(110)-oriented Cu2In2STe3 surface (space group C2, #5) by r2SCAN+rVV10 (remark: may be polar) => γ_surf 0.62 J/m2
CdIn2P4Sn (space group I-4, #82), temperature: 300 by Boltzmann equation in PET-MAD, on a structure that the potential relaxed and DFT didn't => average lattice thermal conductivity at 300 K from the Boltzmann transport equation with a machine-learned potential 25.93 W/mK, phonon thermal conductivity in the direction of highest conductivity at 300 K from Boltzmann transport calculations with an ML potential 26.39 W/mK, Boltzmann-transport lattice thermal conductivity κl along the poorest-conducting direction at 300 K from a machine-learned force field 25.00 W/mK, MLIP-based Boltzmann-transport lattice thermal conductivity anisotropy (highest/lowest direction) at 300 K 1.06, average isotopically pure lattice thermal conductivity at 300 K (BTE, machine-learning potential) 27.05 W/mK, mode-averaged relative phonon linewidth ⟨Γ/ω⟩ (MLFF + BTE, 300 K) 0.38 %
InGaN2 (space group I-42d) by r2SCAN with the gap of HSE06, with independent particles => k (film, λ = 248 nm) 0.52, film refractive index at 248 nm 2.62
Gd3ZnO (space group Pm-3m) by r2SCAN, with independent particles => k (film, λ = 248 nm) 1.65, film refractive index at 248 nm 1.77
F3O3Ta2 (space group R-3m, #166) by r2SCAN, from the Fermi surface => mean plasma energy ħω_p 3.50 eV
(31-1)-oriented Co2Fe6Mn surface (space group C2/m, #12) by r2SCAN => work function φ 4.15 eV
BScSi (space group P-6m2, #187), spin-orbit: if heavy by r2SCAN => r2SCAN resistivity of a square wire of width 8 nm at 300 K, including any spin-orbit correction 53.8 uOhm cm
AlPS3Zn3 (space group R3m, #160) by r2SCAN => enthalpy of formation -0.91 eV per atom